Simulation summary

We ran r2SCAN on r2SCAN+rVV10 geometries on an O atom (bonded to H and O, and to Hf of the surface; donating an H bond to O) of intact adsorbed H2O2 on HfO2(-111) (monoclinic, clean surface) (adsorption density 0.76 nm⁻²) (remark: at best metastable, as a reacted form is lower; less sure, as electrons probably drifted into a level that the hole pulls down) and found that its Bader charge of O with the core hole (hole charge included) is -0.41 e and its ΔN_Bader of the adsorbate (core-hole state minus ground state, overestimates charge transfer) is 0.31.
We ran r2SCAN+rVV10 on a free-standing (0001) film of 4 cation layers cut from hexagonal (P-3m1) La2O3 (indexed on a 3.9 × 3.9 × 6.1 Å cell, 2×2 cell, with 3 × (O replaced by NH) on each face per 53 Å² cell) (remark: not checked against measurements) and found that its relative change in interlayer spacing from the bulk value for cation layers 1 and 2 (layer 1 at the surface, mean of the two faces) is 1.1 % and its relative change in interlayer spacing from the bulk value for cation layers 2 and 3 (layer 1 at the surface, mean of the two faces) is 0.2 %.
We ran rev-vdW-DF2 on the reaction Ni(tmeda)Cl* → Ni(tmeda)* + Cl* on Ni(111) (tmeda: tetramethylethylenediamine) and found that its r(Ni···Cl) of the scissile bond in the transition structure is 2.95 Å, its magnitude of the TS imaginary frequency with the slab atoms held fixed is 65 cm⁻¹, its transition-state net Bader charge of the adsorbate is 0.06 e and its zero-point vibrational energy correction to the forward reaction barrier is -0.01 eV.
When V on Pt's site at the 1/2⟨110⟩ 60° dislocation in Pt (Fm-3m) (Burgers vector 1/2⟨110⟩, line along ⟨110⟩, glide plane (111), one defect per 8.3 Å of line) is calculated with DFT (PBEsol), the shortest interatomic distance to V in the bulk crystal is 2.71 Å and the Löwdin partial charge of V in bulk material is 0.36 e.
We ran RPBE//rev-vdW-DF2 on the reaction Ni(CH2CHCH2)(Cp)* → Ni(CH2CHCH2)* + (Cp)* on Al/Ni-terminated NiAl(110) precovered with 5.3 CH3 per nm² (0.94 nm² cell) (remark: the saddle has no imaginary mode on a rigid slab; a lower path may have been missed; DFT didn't follow the whole path; the reactant is unbound in this method, so this means little) and found that its activation energy from the adsorbed reactant is 2.05 eV.
When gaseous Hf(OMe)4(py) (name: tetramethoxo(pyridine)hafnium) is calculated with binary-encounter-Bethe (BEB) theory on G0W0 levels//ωB97X-D3(BJ) (remark: not checked against measurements), the ionization rate constant K_iz for Maxwellian electrons at T_e = 2 eV is 1e-15 m³/s, the ionization rate constant K_iz for Maxwellian electrons at T_e = 3 eV is 8e-15 m³/s, the ionization rate constant K_iz for Maxwellian electrons at T_e = 5 eV is 5.1e-14 m³/s and the ionization rate constant K_iz for Maxwellian electrons at T_e = 10 eV is 2.6e-13 m³/s.
When a Si3≡Si• dangling bond near the HfSiO4/Si(001) interface (0.6 Å into the Si from interface 1, the upper (001) face of Si against HfSiO4, total charge 0, reaction: Si• + HF → Si-F + H) is calculated with DFT (r2SCAN) (remark: one path at one site in one model; the released atom ends up bonded, not free; the climb out of an intermediate well exceeds this barrier; more than one step, with one saddle converged; not checked against measurements), the reverse barrier is 0.49 eV.
When Mg on Hf's site next to W on Hf's site in HfZrO4 (Pc) (polar orthorhombic phase, Hf and Zr in alternate (001) planes, charge -2, spin 1, about C1 symmetry, nucleus: Zr with 7 O at 2.07 to 2.31 Å, 3.4 Å from the atom with the most spin) is calculated with PBEsol on HSE06 geometries, the spin-up minus spin-down electron count in the atom's Voronoi cell is 0.013 electrons.
We ran LAK on r2SCAN geometries on an O atom (bonded to 4 In; 3.25 Å from the defect) at an O vacancy with one H 3.1 Å away (charge -1; as H on metal; the missing O was bonded to 4 In; the metals nearest to the vacant site are In at 1.7 Å, In at 1.9 Å, In at 2.2 Å, In at 3.1 Å and In at 3.7 Å) in non-crystalline In–Ga–Zn oxide with [In]:[Ga]:[Zn] = 10:1:1 (remark: such values missed their lab check; a learned potential made the glass; it may ionize in a larger cell; metals trap two of the electrons, and in HSE06 such forms are almost never as stable as charge +1) and found that its ¹⁷O quadrupolar coupling constant C_Q is -1.75 MHz.
When an O atom (bonded to 1 In, 1 Ga and 2 Zn at 1.89 to 2.26 Å) in non-crystalline In–Ga–Zn oxide with [In]:[Ga]:[Zn] = 1:3:2 (pristine structure from quench run 8) is calculated with HSE06 on r2SCAN geometries (remark: such values missed their lab check; a learned potential made the glass), the ¹⁷O quadrupolar coupling constant C_Q is 3.41 MHz.
When the reaction RuCp2* → Ru(Cp)* + (Cp)* on Ru(0001) precovered with 7.5 CO per nm² (slab cell with a surface area of 1.59 nm²) is calculated with harmonic transition-state theory on optB88-vdW//rev-vdW-DF2 (remark: the same calculation in rev-vdW-DF2 missed its lab check on clean surfaces' barriers; DFT didn't follow the whole path; may be too fast, as any rise to the separated fragments isn't counted), the base-10 logarithm of the forward reaction rate constant in s⁻¹ at 200 °C is 0.9, the base-10 logarithm of the forward reaction rate constant in s⁻¹ at 300 °C is 3.0 and the base-10 logarithm of the forward reaction rate constant in s⁻¹ at 400 °C is 4.4.
We ran a mean-field microkinetic model on rev-vdW-DF2 (worse than guessing on published processes) on deposition of rhodium on Rh(211) by thermal ALD cycles of Rh(CF3COCHCOCF3)(CO)2/O2 (doses: 10 Pa for 2 s then 100 Pa for 10 s, with 5 s purges, hfac: hexafluoroacetylacetonate) (remark: this model missed its lab check; every site acts as a step edge in the model; the precursor already loosens a ligand as it lands; the model has no sink for the precursor's carbon, so any that stays limits growth; crowding rests on a rough rule; saturation is unsure, as dense layers rebuild the surface; no growth of Rh, with solid RhF3 favoured; that may be false, as this functional puts deposition too far uphill) and found that its net GPC (Rh, 400 °C) is 0.00 atoms/nm².
When an In atom (neighbours O at 2.10, 2.13, 2.13 and 2.16 Å; H at 1.89 Å; nearest metal In at 3.25 Å; 1.89 Å from the defect) at an O vacancy holding one H (charge -1; as H on metal; the missing O was bonded to 3 In; nearest metals In at 1.8 Å, In at 2.3 Å, In at 2.5 Å, Zn at 2.9 Å and Ga at 3.0 Å) in non-crystalline In–Ga–Zn oxide with [In]:[Ga]:[Zn] = 2:3:1 is calculated with LAK ΔSCF on r2SCAN geometries (remark: not checked against measurements; a learned potential made the glass; metals trap two of the electrons, and in HSE06 such forms are almost never as stable as charge +1; without the cell's charged background, about 0.2 eV higher per unit of positive charge), the In 3d core-level binding energy shift relative to the In average in the defect-free film is 0.25 eV.
We ran DD-PBE0 on HSE06 geometries on substitutional Pt next to substitutional Se (Pt_Si–Se_Si) in Si (spin-1/2 center with charge +1 and roughly C1 symmetry) (remark: sensitive to the k-mesh) and found that its spin population summed over all Pt atoms is 0.22 electrons, its spin population summed over all Se atoms is 0.02 electrons and its spin population summed over all Si atoms is 0.76 electrons.
When the reaction BH2OC(CF3)(CHC(CF3)(O))* → BHOC(CF3)(CHC(CF3)(O))* + H* on Ir(100) is calculated with optB88-vdW//rev-vdW-DF2 (remark: the same calculation in rev-vdW-DF2 missed its lab check; a lower, chelated state may have been missed), the activation energy from the adsorbed reactant is 0.02 eV.
We ran HSE06 on r2SCAN+rVV10 geometries on wurtzite AlN with Mg on 16.7% of the cation sites and Si on 16.7% of the cation sites ((0001) film at -3% biaxial strain, one quasi-random Al32Mg8Si8N48 cell, lowest unconstrained path found for polarization reversal in 48 formula units) and found that its computed band gap (at the transition state) is 3.79 eV.
When the product complex of the gas-phase protolysis Rh(Me-amd)(CO)2 + HBr → RhBr(CO)2 + HMe-amd (singlet; HMe-amd: N,N'-dimethylacetamidine, Me-amd: N,N'-dimethylacetamidinate) is calculated with ωB97X-D3(BJ), the Rh–N distance (bond broken in the reaction) is 2.09 Å, the MBO(Rh–N) for the bond broken during the reaction is 0.37, the H–Br distance (bond broken in the reaction) is 2.96 Å, the MBO(H–Br) for the bond broken during the reaction is 0.00, the Rh–Br distance (bond formed in the reaction) is 2.46 Å and the Rh-Br MBO (bond formed on reaction) is 0.76.
When a freestanding 3.11 nm (110) film of CuAl2 (I4/mcm, No. 140) (29 atomic planes, both surfaces truncated at the Al plane 1.35 Å above the next Al plane, ordered array of 4.9 F adatoms per nm² on the upper surface, current in the [1-1-1] direction at 300 K) is calculated with PBEsol on rescaled r2SCAN geometries (remark: not checked against measurements), the G_ball/W (ΔE_F = -0.2 eV) is 26.7 G₀/nm, the G_ball/W (ΔE_F = -0.1 eV) is 27.6 G₀/nm, the G_ball/W (ΔE_F = +0.1 eV) is 28.4 G₀/nm and the G_ball/W (ΔE_F = +0.2 eV) is 26.9 G₀/nm.
When Ru_Si at the coincidence interface of tetragonal WSi2(110) with 3C-SiC(111) terminated by Si (most compressed Si site substituted (one solute per 0.71 nm²), 4:9 commensurate cells, misorientation 0.2°, SiC strains -1.7% and -2.5%) is calculated with DFT (r2SCAN) (remark: not checked against measurements; an idealized interface, with no sites tried inside the SiC), the segregation energy from substitutional solution in the WSi2 bulk (negative when the solute is bound) is -0.31 eV.
We ran HISS on Na incorporated on the Ga sublattice (Na_Ga) in monoclinic Ga2O3 (6-fold O-coordinated Ga site, mean distance 2.00 Å, total magnetic moment 2 μB for q = +2 and 1 μB for q = +1) (remark: such values missed their lab check) and found that its classical (Franck-Condon) emission energy for radiative electron capture at charge +2 is 2.93 eV.
When a single Zn adatom on α-cristobalite SiO2(101) with 4.9 single silanols per nm² (unreacted with the surface) is calculated with rev-vdW-DF2 (remark: the same calculation in r2SCAN+rVV10 missed its lab check), the single-atom adsorption strength relative to the gas-phase atom (higher = more strongly bound) is 0.12 eV.
When the reaction TiCl4(g) + 7/4 N2H4(g) → TiN(s) + 3/4 N2(g) + 4 HCl(g) + NH3(g) is calculated with rev-vdW-DF2 (remark: this method missed its lab check, putting depositions too far uphill), the reaction energy from total electronic energies is -0.23 eV, the reaction free energy at 200 °C with each gas at 1 bar is -2.55 eV, the reaction free energy at 300 °C with each gas at 1 bar is -2.93 eV and the reaction free energy at 400 °C with each gas at 1 bar is -3.31 eV.
When the reaction CH3* + H* → CH4(g) (recombinative desorption) at two bonded surface atoms (Al-CH3 and Sb-H) on otherwise clean AlSb(110) (1.61 nm² cell) is calculated with HSE06-D3(BJ)//r2SCAN+rVV10 (remark: r2SCAN+rVV10 missed its lab check on barriers), the activation energy is 1.31 eV and the ΔE‡_rev (adsorbed products) is 1.57 eV.
When the Co-N pair (Co on Al's site and interstitial N) in Al (Fm-3m) (108-site supercell) is calculated with DFT (r2SCAN) (remark: not checked against measurements; may not be converged with the k-mesh; only an order of magnitude, with no vibrational entropy), the base-10 logarithm of the mass-action constant for pair formation at 100 °C (dilute solution, concentrations per host atom) is 1.4 and the base-10 logarithm of the mass-action constant for pair formation at 400 °C (dilute solution, concentrations per host atom) is 1.2.
We ran DFT (r2SCAN) on interfacial N at coincident Cu(111)/w-AlN(0001) (Al-terminated) (preferred site, area per solute 0.72 nm², surface cell ratio 13:9, relative rotation 13.9°, residual AlN strain -2.2% / -2.2%) (remark: an idealized interface, with no sites tried inside the AlN) and found that its shortest N-Cu distance from the solute is 1.93 Å, its shortest N-Al distance from the solute is 2.02 Å, its minimum N-N distance from the solute is 2.63 Å, its Bader partial charge of the N impurity atom is -1.80 e and its N solute Voronoi volume is 8.7 Å³.
We ran DFT (r2SCAN) on Si incorporated on the Ga sublattice next to a H interstitial (Si_Ga–H_i) in GaAs (ground-state structure at each charge state q) (remark: the pair may not be bound) and found that its transition level ε(2+/0) measured from the VBM is 0.03 eV, its pressure derivative of the (+2/0) level position above the valence-band maximum is -41 meV/GPa and its d[E_C − ε(+2/0)]/dP is 152 meV/GPa.
We ran optB88-vdW//rev-vdW-DF2 on the reaction SiH3Cl* → SiH2Cl* + H* on Si-terminated tetragonal MoSi2(112) precovered with 19.4 Mo per nm² (1.24 nm² cell) (remark: the same calculation in rev-vdW-DF2 missed its lab check on clean surfaces' barriers; an adsorbed state may be short-lived; it may split as it lands; the path may rise further; only an estimate, as no saddle converged) and found that its activation energy from the adsorbed reactant is 0.22 eV.
We ran r2SCAN+rVV10 on the etch step (*Si)Ge(OH)3 + H2O(g) + H2O(g) → *SiH + Ge(OH)4(g) + H2O(g) (H2O breaking the last Ge-Si back bond, with a second H2O as the proton's relay; once the site has reacted with 2 H2O) on Si0.5Ge0.5(100)-2×1 with one H saturating the dangling bond of each dimer atom (initial coordination shell of the reacting Ge: 3 O at 1.78, 1.79 and 1.80 Å plus 1 Si at 2.39 Å, scissile bond 2.39 Å, supercell area 1.22 nm²) (remark: one random arrangement of the alloy) and found that its ZPE correction to the activation energy from the adsorbed state is -0.03 eV, its ΔZPE (separated reactants → TS) is 0.19 eV and its ZPE correction to the coadsorption energy of both molecules before reaction is 0.22 eV.
We ran r2SCAN+rVV10 on polar orthorhombic (Pca21) ZrO2 with Tm on 6.25% of the cation sites and compensating vacancies on 1.56% of the O sites (stress-free, one quasi-random Zr30Tm2O63 cell) and found that its ρ is 6.195 g/cm3 and its effective IR-active phonon frequency is 299 cm⁻¹.
We ran r2SCAN+rVV10 on a C atom (bonded to 2 H and 2 C; C-C 1.52 Å) of intact adsorbed BuSH on adsorbate-free W(110) (adsorption density 0.88 nm⁻²) (remark: at best metastable, as a reacted form is lower) and found that its C-H bond distance is 1.10 Å and its height h above the top non-H atom of the adsorbate-free slab is 4.1 Å.
When an O vacancy (charge 0; 2.8 Å into the amorphous Si2N2O from the interface; nearest its centre are Si at 1.3 Å, Si at 1.4 Å and O at 2.3 Å) in a stack of Si(001)–Si2N2O interface is calculated with PBEsol on HSE06 geometries (remark: atoms' shifts narrowly missed their lab check; one small model of the interface), the defect-induced initial-state N 1s core-level shift for one atom 2.7 Å from the defect center is -0.02 eV, the defect-induced initial-state N 1s core-level shift for one atom 2.8 Å from the defect center is 0.11 eV, the defect-induced initial-state Si 2p core-level shift for one atom 3.0 Å from the defect center is -0.04 eV, the defect-induced initial-state N 1s core-level shift for one atom 3.2 Å from the defect center is 0.00 eV, the defect-induced initial-state Si 2p core-level shift for one atom 3.4 Å from the defect center is -0.17 eV and the defect-induced chemical shift of the nitrogen 1s binding energy (initial state, one atom, lower-valued of 2 environments at 3.4 Å from the defect centre) is -0.12 eV.
When ZrSSe over SnSe2 (Se, Zr and S planes from the bottom up) at the AbC AbC/AbC BcA midpoint stacking (anion positions in capital letters, lowest plane first, strained to remove the lattice mismatch) is calculated with optB86b-vdW (remark: not checked against measurements; sensitive to the choice of valence shells), the ΔE relative to AbC AbC stacking is 25.40 meV per unit cell and the van der Waals gap (distance between facing atomic planes) is 3.134 Å.